First-principles data

## ZnGe (Cm)
r²SCAN results
mean distance between the Zn site and its first-shell neighbors: 2.598 Å